Relaxed structures from a DFT study of interstitial Fe at the 30° Shockley partial in Ge (Fd-3m)

They can include metastable forms and reference structures, such as a clean host or a free molecule. Learned potentials proposed many of the starting structures, and made any amorphous part.

The defect in the dipole's cell (FeGe576, charge +1, net moment 3 μB), relaxed in r2SCAN:
577
Lattice="21.4749 -19.7064 0.976 20.3655 19.7064 -0.8394 0 0 16.0607" pbc="T T T"
Ge 12.515 9.421 -0.338
Ge 28.765 10.256 -0.28
Ge 17.224 6.144 -0.162
Ge 26.489 6.964 -0.19
Ge 26.467 9.414 -0.198
Ge 14.854 10.233 -0.216
Ge 14.881 12.703 -0.192
Ge 21.935 2.858 -0.055
Ge 17.278 3.686 -0.094
Ge 24.235 3.685 -0.085
Ge 24.184 6.139 -0.135
Ge 19.545 6.958 -0.134
Ge 19.525 9.416 -0.149
Ge 21.844 10.234 -0.144
Ge 21.852 12.692 -0.114
Ge 17.221 13.513 -0.123
Ge 24.167 13.513 -0.142
Ge 24.205 15.97 -0.075
Ge 17.283 15.974 -0.045
Ge 19.622 16.806 -0.022
Ge 19.743 -0.417 0.086
Ge 15.199 0.405 0.072
Ge 22.042 0.403 0.062
Ge 12.935 -0.429 0.153
Ge 12.97 -2.899 0.286
Ge 26.89 -2.866 0.266
Ge 29.328 -6.951 0.424
Ge 10.745 -6.298 0.458
Ge 31.663 -6.096 0.525
Ge 10.74 -3.892 0.458
Ge 31.666 -3.6 0.46
Ge 8.408 -7.019 0.587
Ge 6.141 -2.895 0.703
Ge 34.035 -2.839 0.875
Ge 6.203 -0.409 0.878
Ge 3.947 0.428 0.977
Ge 41.297 -0.428 1.111
Ge 39.012 0.413 1.17
Ge 4.235 2.885 1.202
Ge 34.254 -0.386 1.346
Ge 6.604 3.687 1.282
Ge 34.676 3.751 1.399
Ge 6.65 6.154 1.368
Ge 34.624 6.206 1.502
Ge 8.998 6.939 1.58
Ge 11.347 10.267 1.64
Ge 32.28 3.01 1.73
Ge 13.712 6.136 1.746
Ge 29.952 7.015 1.668
Ge 29.936 9.454 1.698
Ge 9.599 -0.653 1.794
Ge 11.435 2.81 1.753
Ge 13.754 3.67 1.832
Ge 27.69 3.705 1.837
Ge 27.66 6.159 1.808
Ge 16.04 6.958 1.828
Ge 16.029 9.422 1.807
Ge 25.311 10.228 1.82
Ge 25.312 12.678 1.846
Ge 18.457 2.861 1.938
Ge 25.402 2.862 1.922
Ge 20.768 3.68 1.942
Ge 20.711 6.136 1.884
Ge 23.023 6.955 1.873
Ge 23 9.409 1.86
Ge 18.358 10.235 1.855
Ge 18.376 12.696 1.887
Ge 20.701 13.516 1.904
Ge 30.093 -0.397 2.011
Ge 25.548 0.407 2.015
Ge 20.754 15.975 1.978
Ge 23.076 16.806 1.958
Ge 16.286 -0.419 2.134
Ge 23.248 -0.42 2.059
Ge 11.749 0.383 2.133
Ge 18.585 0.408 2.091
Ge 18.771 -16.821 2.19
Ge 21.093 -15.985 2.17
Ge 21.144 -13.527 2.246
Ge 21.067 -3.689 2.208
Ge 16.422 -2.875 2.225
Ge 23.38 -2.873 2.212
Ge 16.558 -12.676 2.311
Ge 23.471 -12.707 2.263
Ge 16.534 -10.228 2.328
Ge 23.484 -10.246 2.295
Ge 18.846 -9.414 2.29
Ge 25.813 -9.433 2.343
Ge 18.816 -6.961 2.278
Ge 25.8 -6.968 2.322
Ge 14.174 -6.163 2.345
Ge 21.129 -6.145 2.267
Ge 14.129 -3.709 2.292
Ge 28.085 -3.681 2.318
Ge 11.885 -9.452 2.438
Ge 28.129 -6.147 2.403
Ge 9.581 -3.009 2.433
Ge 30.409 -2.825 2.395
Ge 32.237 0.651 2.369
Ge 30.493 -10.281 2.51
Ge 11.88 -7.012 2.478
Ge 32.843 -6.953 2.57
Ge 7.253 -6.215 2.613
Ge 7.276 -3.777 2.656
Ge 35.191 -6.167 2.78
Ge 7.578 0.375 2.802
Ge 35.237 -3.699 2.865
Ge 37.606 -2.898 2.945
Ge 2.832 -0.428 2.978
Ge 0.548 0.415 3.038
Ge 37.896 -0.437 3.172
Ge 35.633 0.386 3.268
Ge 7.802 2.823 3.271
Ge 35.731 2.871 3.424
Fe 33.37 4.548 3.439
Ge 10.177 6.08 3.624
Ge 33.438 7.044 3.586
Ge 10.173 3.583 3.686
Ge 31.051 6.303 3.713
Ge 12.512 6.937 3.726
Ge 12.515 9.422 3.679
Ge 28.783 10.241 3.737
Ge 30.984 3.878 3.769
Ge 26.5 6.97 3.825
Ge 26.474 9.42 3.817
Ge 14.852 10.24 3.801
Ge 14.873 12.712 3.829
Ge 28.784 2.837 3.85
Ge 14.949 2.853 3.884
Ge 17.271 3.678 3.924
Ge 24.248 3.683 3.932
Ge 17.217 6.138 3.854
Ge 24.195 6.138 3.878
Ge 19.54 6.955 3.882
Ge 19.524 9.414 3.865
Ge 21.844 10.234 3.87
Ge 21.859 12.693 3.898
Ge 17.214 13.516 3.897
Ge 24.177 13.514 3.871
Ge 24.226 15.973 3.935
Ge 28.896 0.377 3.997
Ge 21.946 2.86 3.96
Ge 17.268 15.978 3.979
Ge 19.606 16.806 4
Ge 19.793 -0.415 4.088
Ge 26.623 -0.429 4.079
Ge 15.074 0.401 4.122
Ge 22.091 0.406 4.065
Ge 22.224 -16.819 4.169
Ge 17.658 -15.968 4.228
Ge 24.563 -15.987 4.194
Ge 17.594 -3.694 4.232
Ge 24.555 -3.702 4.245
Ge 19.897 -2.87 4.204
Ge 12.766 -0.455 4.232
Ge 17.689 -13.516 4.298
Ge 24.623 -13.527 4.274
Ge 20.003 -12.697 4.267
Ge 26.962 -12.715 4.341
Ge 19.998 -10.239 4.296
Ge 15.379 -9.42 4.348
Ge 22.318 -9.426 4.3
Ge 15.345 -6.968 4.342
Ge 22.293 -6.968 4.285
Ge 24.614 -6.158 4.313
Ge 17.653 -6.148 4.287
Ge 12.971 -2.902 4.308
Ge 26.869 -2.874 4.285
Ge 13.063 -10.224 4.419
Ge 26.987 -10.246 4.366
Ge 29.334 -6.95 4.438
Ge 29.327 -9.434 4.488
Ge 10.698 -6.17 4.485
Ge 31.673 -6.099 4.537
Ge 10.683 -3.707 4.491
Ge 31.686 -3.605 4.473
Ge 8.405 -7.018 4.603
Ge 6.184 -2.925 4.709
Ge 6.401 -0.458 4.824
Ge 34.074 -2.863 4.874
Ge 4.099 0.407 4.941
Ge 32.305 0.629 4.928
Ge 41.229 -0.428 5.171
Ge 38.943 0.413 5.245
Ge 4.257 2.876 5.206
Ge 34.445 -0.428 5.253
Ge 6.618 3.678 5.276
Ge 6.659 6.148 5.372
Ge 34.588 3.788 5.502
Ge 32.258 2.968 5.647
Ge 34.612 6.252 5.597
Ge 9.004 6.938 5.59
Ge 29.934 9.466 5.746
Ge 11.346 10.269 5.656
Ge 11.404 2.792 5.783
Ge 13.701 6.123 5.766
Ge 27.653 6.158 5.83
Ge 16.033 6.949 5.844
Ge 29.94 7.031 5.773
Ge 16.027 9.415 5.819
Ge 25.309 10.225 5.837
Ge 30.26 -0.374 5.934
Ge 13.737 3.652 5.852
Ge 27.693 3.704 5.878
Ge 20.713 6.136 5.896
Ge 23.025 6.954 5.884
Ge 22.999 9.408 5.873
Ge 18.358 10.23 5.869
Ge 18.38 12.692 5.898
Ge 25.306 12.674 5.867
Ge 20.706 13.515 5.914
Ge 18.461 2.862 5.95
Ge 25.402 2.863 5.953
Ge 20.771 3.681 5.955
Ge 20.762 15.974 5.985
Ge 23.087 16.807 5.963
Ge 16.324 -0.421 6.099
Ge 23.22 -0.421 6.109
Ge 18.614 0.409 6.073
Ge 25.51 0.408 6.085
Ge 18.766 -16.82 6.218
Ge 21.089 -15.984 6.194
Ge 21.064 -3.69 6.227
Ge 16.427 -2.876 6.231
Ge 23.375 -2.874 6.231
Ge 21.142 -13.526 6.269
Ge 16.558 -12.671 6.318
Ge 23.467 -12.702 6.283
Ge 23.484 -10.24 6.312
Ge 18.845 -9.412 6.31
Ge 18.813 -6.959 6.3
Ge 25.806 -6.961 6.337
Ge 21.126 -6.146 6.286
Ge 14.135 -3.711 6.312
Ge 28.1 -3.666 6.33
Ge 11.574 0.357 6.256
Ge 16.532 -10.224 6.351
Ge 25.815 -9.427 6.361
Ge 11.887 -7.023 6.441
Ge 14.179 -6.165 6.355
Ge 28.139 -6.137 6.415
Ge 30.436 -2.811 6.398
Ge 30.495 -10.282 6.524
Ge 11.89 -9.462 6.451
Ge 32.838 -6.951 6.591
Ge 7.245 -6.222 6.635
Ge 9.548 -2.999 6.582
Ge 7.253 -3.785 6.704
Ge 35.182 -6.162 6.807
Ge 35.225 -3.691 6.903
Ge 2.901 -0.425 6.934
Ge 7.392 0.413 6.926
Ge 37.587 -2.891 6.973
Ge 0.615 0.415 7.007
Ge 37.747 -0.423 7.239
Ge 9.529 -0.647 7.257
Ge 7.766 2.845 7.304
Ge 35.439 0.431 7.355
Ge 35.673 2.895 7.483
Ge 10.168 6.084 7.643
Ge 33.418 7.031 7.611
Ge 10.154 3.59 7.707
Ge 31.139 3.719 7.73
Ge 31.132 6.176 7.721
Ge 12.506 6.937 7.742
Ge 12.515 9.421 7.692
Ge 26.488 6.962 7.845
Ge 26.468 9.412 7.834
Ge 14.854 10.233 7.814
Ge 28.764 10.261 7.758
Ge 14.881 12.702 7.838
Ge 14.965 2.853 7.896
Ge 28.858 2.888 7.88
Ge 17.279 3.686 7.937
Ge 17.224 6.144 7.868
Ge 24.183 6.139 7.896
Ge 19.546 6.958 7.897
Ge 19.525 9.416 7.881
Ge 21.844 10.233 7.886
Ge 21.852 12.692 7.916
Ge 17.221 13.513 7.905
Ge 24.167 13.513 7.889
Ge 29.067 0.442 7.955
Ge 21.938 2.858 7.978
Ge 24.239 3.685 7.953
Ge 17.283 15.974 7.984
Ge 24.205 15.97 7.955
Ge 19.622 16.806 8.008
Ge 19.744 -0.417 8.117
Ge 26.76 -0.415 8.062
Ge 15.2 0.405 8.103
Ge 22.042 0.403 8.094
Ge 22.241 -16.819 8.179
Ge 17.625 -15.977 8.24
Ge 24.578 -15.99 8.199
Ge 17.586 -3.691 8.25
Ge 19.889 -2.871 8.222
Ge 12.935 -0.429 8.183
Ge 17.671 -13.519 8.318
Ge 24.63 -13.529 8.283
Ge 19.99 -12.7 8.285
Ge 19.998 -10.241 8.313
Ge 22.318 -9.423 8.316
Ge 22.299 -6.964 8.3
Ge 17.642 -6.146 8.306
Ge 24.622 -6.15 8.327
Ge 24.566 -3.69 8.258
Ge 12.97 -2.899 8.317
Ge 26.888 -2.867 8.298
Ge 26.97 -12.724 8.351
Ge 26.989 -10.252 8.379
Ge 15.364 -9.422 8.37
Ge 15.335 -6.972 8.361
Ge 13.051 -10.231 8.456
Ge 29.326 -9.436 8.502
Ge 29.328 -6.951 8.455
Ge 10.746 -6.301 8.491
Ge 10.741 -3.894 8.488
Ge 31.666 -3.599 8.496
Ge 8.407 -7.016 8.618
Ge 31.663 -6.095 8.557
Ge 6.141 -2.895 8.733
Ge 34.037 -2.839 8.908
Ge 6.203 -0.41 8.908
Ge 3.947 0.427 9.007
Ge 41.296 -0.428 9.14
Ge 39.012 0.415 9.201
Ge 4.236 2.885 9.233
Ge 6.605 3.686 9.312
Ge 34.258 -0.391 9.38
Ge 6.65 6.153 9.399
Ge 34.557 3.774 9.516
Ge 34.59 6.212 9.579
Ge 8.999 6.939 9.61
Ge 29.948 7.02 9.721
Ge 29.94 9.458 9.732
Ge 11.347 10.266 9.67
Ge 9.6 -0.654 9.823
Ge 11.434 2.81 9.783
Ge 32.257 2.999 9.768
Ge 13.712 6.135 9.777
Ge 27.66 6.156 9.841
Ge 16.029 9.422 9.837
Ge 13.754 3.67 9.861
Ge 27.702 3.702 9.895
Ge 20.711 6.136 9.914
Ge 16.04 6.958 9.858
Ge 23.023 6.955 9.905
Ge 23 9.409 9.891
Ge 18.358 10.235 9.885
Ge 25.311 10.227 9.852
Ge 18.376 12.696 9.916
Ge 25.312 12.677 9.876
Ge 20.701 13.516 9.933
Ge 25.549 0.409 10.05
Ge 18.458 2.862 9.969
Ge 25.411 2.864 9.959
Ge 20.77 3.68 9.975
Ge 20.754 15.974 10.008
Ge 23.076 16.805 9.987
Ge 23.25 -0.419 10.091
Ge 30.089 -0.397 10.051
Ge 18.586 0.408 10.122
Ge 18.768 -16.819 10.221
Ge 21.091 -15.986 10.199
Ge 21.068 -3.69 10.239
Ge 23.38 -2.873 10.244
Ge 16.286 -0.419 10.164
Ge 11.749 0.383 10.163
Ge 21.144 -13.527 10.279
Ge 16.53 -12.681 10.339
Ge 23.47 -12.708 10.294
Ge 23.483 -10.246 10.326
Ge 18.841 -9.416 10.323
Ge 18.815 -6.962 10.31
Ge 21.128 -6.146 10.298
Ge 14.129 -3.708 10.322
Ge 28.083 -3.683 10.35
Ge 16.422 -2.874 10.256
Ge 16.529 -10.232 10.365
Ge 25.812 -9.433 10.374
Ge 25.799 -6.97 10.353
Ge 14.173 -6.161 10.378
Ge 28.127 -6.149 10.434
Ge 30.403 -2.825 10.427
Ge 32.238 0.64 10.391
Ge 30.494 -10.281 10.54
Ge 11.892 -9.45 10.492
Ge 11.881 -7.013 10.513
Ge 9.581 -3.01 10.463
Ge 32.843 -6.954 10.601
Ge 7.252 -6.214 10.645
Ge 7.276 -3.776 10.687
Ge 35.192 -6.17 10.81
Ge 7.578 0.374 10.832
Ge 35.24 -3.704 10.894
Ge 37.608 -2.901 10.976
Ge 2.833 -0.428 11.007
Ge 0.549 0.415 11.068
Ge 37.896 -0.443 11.201
Ge 35.64 0.394 11.297
Ge 7.802 2.822 11.302
Ge 35.705 2.881 11.457
Ge 33.427 7.018 11.601
Ge 10.173 3.583 11.716
Ge 31.091 3.886 11.737
Ge 10.177 6.079 11.654
Ge 31.092 6.293 11.732
Ge 12.515 9.421 11.709
Ge 12.512 6.937 11.756
Ge 26.475 9.42 11.848
Ge 14.852 10.239 11.832
Ge 28.784 10.243 11.769
Ge 14.948 2.854 11.914
Ge 28.865 2.887 11.896
Ge 17.217 6.139 11.884
Ge 24.196 6.139 11.91
Ge 19.539 6.955 11.913
Ge 26.501 6.969 11.857
Ge 19.524 9.414 11.896
Ge 21.843 10.234 11.9
Ge 14.873 12.711 11.86
Ge 21.859 12.693 11.929
Ge 17.214 13.514 11.927
Ge 24.177 13.514 11.901
Ge 28.901 0.417 12.029
Ge 21.949 2.861 11.992
Ge 17.27 3.679 11.954
Ge 24.252 3.683 11.966
Ge 17.27 15.974 12.008
Ge 24.225 15.973 11.965
Ge 19.607 16.805 12.03
Ge 19.794 -0.414 12.119
Ge 26.637 -0.417 12.11
Ge 22.092 0.407 12.096
Ge 22.224 -16.82 12.198
Ge 24.563 -15.988 12.224
Ge 19.897 -2.869 12.235
Ge 15.074 0.402 12.152
Ge 17.639 -15.979 12.252
Ge 17.677 -13.522 12.323
Ge 24.623 -13.527 12.305
Ge 19.992 -12.7 12.295
Ge 19.997 -10.242 12.326
Ge 22.317 -9.426 12.33
Ge 22.293 -6.968 12.315
Ge 24.615 -6.155 12.344
Ge 17.653 -6.147 12.318
Ge 17.595 -3.693 12.263
Ge 24.559 -3.698 12.275
Ge 12.971 -2.901 12.339
Ge 26.873 -2.866 12.315
Ge 12.766 -0.454 12.262
Ge 26.963 -12.716 12.371
Ge 26.987 -10.246 12.396
Ge 15.369 -9.417 12.38
Ge 15.347 -6.968 12.372
Ge 13.069 -10.258 12.461
Ge 29.326 -9.435 12.518
Ge 29.333 -6.952 12.469
Ge 10.698 -6.168 12.517
Ge 10.683 -3.706 12.523
Ge 31.683 -3.607 12.501
Ge 8.405 -7.017 12.634
Ge 31.672 -6.1 12.567
Ge 6.184 -2.924 12.74
Ge 34.073 -2.868 12.899
Ge 6.4 -0.458 12.855
Ge 4.098 0.407 12.971
Ge 32.31 0.631 12.958
Ge 41.231 -0.43 13.2
Ge 4.256 2.876 13.236
Ge 34.445 -0.438 13.272
Ge 38.945 0.41 13.272
Ge 6.617 3.678 13.307
Ge 6.659 6.148 13.402
Ge 34.574 3.786 13.468
Ge 32.29 2.982 13.637
Ge 34.598 6.22 13.577
Ge 9.004 6.937 13.62
Ge 11.346 10.268 13.686
Ge 11.404 2.792 13.813
Ge 13.701 6.123 13.797
Ge 29.948 7.025 13.773
Ge 29.941 9.46 13.771
Ge 13.737 3.652 13.883
Ge 27.707 3.705 13.902
Ge 20.713 6.137 13.926
Ge 27.658 6.158 13.861
Ge 16.033 6.949 13.875
Ge 23.025 6.955 13.914
Ge 16.027 9.415 13.85
Ge 22.998 9.408 13.903
Ge 18.358 10.23 13.9
Ge 25.308 10.226 13.866
Ge 18.38 12.691 13.929
Ge 25.306 12.674 13.898
Ge 20.706 13.514 13.945
Ge 30.263 -0.373 13.954
Ge 18.46 2.863 13.98
Ge 25.414 2.866 13.984
Ge 20.77 3.681 13.984
Ge 20.762 15.973 14.015
Ge 23.087 16.807 13.994
Ge 16.324 -0.421 14.129
Ge 23.223 -0.419 14.139
Ge 18.613 0.409 14.103
Ge 25.513 0.41 14.113
Ge 18.765 -16.822 14.238
Ge 21.088 -15.984 14.221
Ge 21.14 -13.525 14.294
Ge 16.537 -12.678 14.344
Ge 23.465 -12.702 14.312
Ge 23.484 -10.241 14.341
Ge 18.842 -9.415 14.338
Ge 18.813 -6.961 14.329
Ge 21.126 -6.146 14.316
Ge 14.135 -3.711 14.343
Ge 21.065 -3.691 14.257
Ge 16.427 -2.876 14.261
Ge 23.376 -2.873 14.261
Ge 11.574 0.357 14.287
Ge 16.531 -10.229 14.375
Ge 25.815 -9.427 14.391
Ge 25.806 -6.961 14.367
Ge 14.179 -6.165 14.384
Ge 28.138 -6.137 14.444
Ge 28.1 -3.666 14.358
Ge 30.434 -2.808 14.426
Ge 11.895 -9.46 14.472
Ge 11.887 -7.023 14.473
Ge 30.495 -10.283 14.555
Ge 32.837 -6.952 14.62
Ge 9.547 -2.997 14.613
Ge 7.245 -6.221 14.666
Ge 7.253 -3.785 14.736
Ge 35.182 -6.162 14.838
Ge 35.225 -3.691 14.93
Ge 37.589 -2.897 15.002
Ge 2.9 -0.425 14.965
Ge 0.614 0.415 15.038
Ge 7.391 0.413 14.957
Ge 9.528 -0.646 15.288
Ge 37.753 -0.43 15.266
Ge 7.765 2.846 15.335
Ge 35.443 0.41 15.374
Ge 35.693 2.868 15.402
Ge 33.427 7.017 15.603
Ge 10.154 3.59 15.738
Ge 31.165 3.716 15.731
Ge 10.168 6.084 15.674
Ge 31.138 6.172 15.73
Ge 12.506 6.937 15.773
Ge 14.964 2.853 15.926
Ge 28.878 2.889 15.903
Ge 29.071 0.442 15.976
Ge 26.762 -0.414 16.09
Ge 22.239 -16.82 16.207
Ge 24.576 -15.99 16.229
Ge 17.636 -15.98 16.268
Ge 17.67 -13.521 16.336
Ge 24.629 -13.529 16.312
Ge 19.989 -12.701 16.311
Ge 19.999 -10.242 16.34
Ge 22.319 -9.424 16.346
Ge 22.3 -6.964 16.33
Ge 17.642 -6.147 16.335
Ge 17.586 -3.691 16.28
Ge 24.567 -3.689 16.288
Ge 19.888 -2.871 16.251
Ge 26.969 -12.724 16.381
Ge 26.989 -10.252 16.409
Ge 15.366 -9.424 16.394
Ge 15.336 -6.973 16.389
Ge 24.623 -6.149 16.357
Ge 13.056 -10.241 16.473
Ge 29.326 -9.435 16.532
